PtSnS4 (space group P-3m1, #164), under biaxial strain of -1% in the (0001) plane / PET-OMAD-S+D3(BJ) (machine-learned potential) (remark: doubtful: it relaxed to a cell whose proportions differ from the given one's by over 8%) / energy relative to the unstrained cell: 1.810 meV/atom / mean in-plane stress, positive in tension: -1.562 GPa
Hf2TiC2N (space group I4mm, #107) / DFT-PBE / density of states within about 0.2 eV of the Fermi level: 0.222 states/eV per atom
Al2Zn2Na (space group I4/mmm, #139) / PET-OMat-S (machine-learned potential) / formation energy: 0.1 eV per atom
RuSi (space group P63/mmc, #194), NiAs-type starting geometry / DFT-PBE / density of states within about 0.2 eV of the Fermi level: 0.546 states/eV per atom